Simulation summary

Calculations on rhombohedral SiAsH (No. 146) with r2SCAN yield a total magnetic moment per atom of 0.0 μ_B/atom.

Calculations on monoclinic CsCuP2S6 (No. 5) with r2SCAN+rVV10 yield a total magnetic moment per atom of 0.0 μ_B/atom.

Calculations on Hf3Ru2Si3 (Cmcm) with PBE yield a total magnetic moment per atom of 0.0 μ_B/atom.

With r2SCAN, we obtain for orthorhombic TiFeSi (No. 62) a total magnetic moment per atom of 0.7 μ_B/atom.

With r2SCAN, we obtain for rhombohedral TlYO3 (No. 148) a total magnetic moment per atom of 0.0 μ_B/atom.

Calculations on trigonal Ni2MnCl6 (No. 162) with r2SCAN+U (remark: the magnetic order is undecided) yield a total magnetic moment per atom of 0.0 μ_B/atom.

Calculations on cubic ordered Cs0.5K0.5PdF3 (No. 225) with r2SCAN yield a total magnetic moment per atom of 0.0 μ_B/atom.

With r2SCAN+rVV10, we obtain for trigonal ordered Mg0.4Cd0.6S (No. 156) a total magnetic moment per atom of 0.0 μ_B/atom.

Calculations on tetragonal EuBi2O4Br (No. 123) with r2SCAN yield a total magnetic moment per atom of 0.0 μ_B/atom.

With r2SCAN, we obtain for Mo4SbAs3 (Pm) a total magnetic moment per atom of 0.0 μ_B/atom.

With r2SCAN, we obtain for trigonal dipotassium molybdate (No. 164) a total magnetic moment per atom of 0.0 μ_B/atom.

Calculations on MgCr2O2Cl4 (P21/c) with r2SCAN+rVV10 (remark: the magnetic order is undecided) yield a total magnetic moment per atom of 0.7 μ_B/atom.

With r2SCAN, we obtain for tetragonal LiNdO2 (No. 123) (remark: 4f moments left out) a total magnetic moment per atom of 0.0 μ_B/atom.

With r2SCAN, we obtain for tetragonal NaIrPb (No. 129) a total magnetic moment per atom of 0.0 μ_B/atom.

Calculations on orthorhombic Li5CSe2 (No. 71) with r2SCAN yield a total magnetic moment per atom of 0.0 μ_B/atom.

With PBE, we obtain for monoclinic BaB2S4 (No. 9) a total magnetic moment per atom of 0.0 μ_B/atom.

With r2SCAN, we obtain for tetragonal WNi2Ir4Ga (No. 123) a total magnetic moment per atom of 0.0 μ_B/atom.

With r2SCAN+rVV10, we obtain for orthorhombic Cs2TlBiAs2 (No. 63) a total magnetic moment per atom of 0.0 μ_B/atom.

Calculations on monoclinic dicopper tin trisulfide (No. 9) with r2SCAN yield a total magnetic moment per atom of 0.0 μ_B/atom.

Calculations on hexagonal NaLi4CuN2 (No. 191) with HSE06 yield a total magnetic moment per atom of 0.0 μ_B/atom.

Calculations on SmBi (Fm-3m) with r2SCAN+rVV10 (remark: 4f moments left out) yield a total magnetic moment per atom of 0.0 μ_B/atom.

With r2SCAN, we obtain for monoclinic LiB12C2 (No. 6) a total magnetic moment per atom of 0.0 μ_B/atom.

With r2SCAN, we obtain for NaSi2BO6 (P1) a total magnetic moment per atom of 0.0 μ_B/atom.

With r2SCAN, we obtain for tetragonal Be4BAs (No. 141) a total magnetic moment per atom of 0.0 μ_B/atom.

With r2SCAN, we obtain for monoclinic SrCa2Ti3N6 (No. 12) a total magnetic moment per atom of 0.0 μ_B/atom.

With r2SCAN+rVV10, we obtain for YbLu2Te4 (Cm) a total magnetic moment per atom of 0.0 μ_B/atom.

With PBE, we obtain for monoclinic LaBi(BO3)2 (No. 7) a total magnetic moment per atom of 0.0 μ_B/atom.

Calculations on orthorhombic RhPSe (No. 29) with PBE yield a total magnetic moment per atom of 0.0 μ_B/atom.

With r2SCAN+rVV10, we obtain for Na4Fe2BeAs4 (I-42m) a total magnetic moment per atom of 0.0 μ_B/atom.

With PBE, we obtain for inverse trirutile Mn2TeO6 (No. 136) a total magnetic moment per atom of 0.0 μ_B/atom.

With r2SCAN, we obtain for orthorhombic ScRe5B3 (No. 69) a total magnetic moment per atom of 0.0 μ_B/atom.

Calculations on CaNi2GaO6 (C2/m) with r2SCAN+rVV10 (remark: the magnetic order is undecided) yield a total magnetic moment per atom of 0.1 μ_B/atom.